Simulation summary

ordered Ta0.5Nb0.5Ru (Pmmm) by PBE -> V/N 16.0 Å³ per atom